| Crystal | Space group | System | Method | Remark | Average DOS within approximately ±0.2 eV of the Fermi level [states/eV per atom] |
|---|---|---|---|---|---|
| Hf3Rh4Ni | P4/mmm | on the lattice of Ti3Rh4Ni | MS1 | doubtful: the average over energy may be far from the value at the Fermi level itself, and can even change the other way | 0.409 |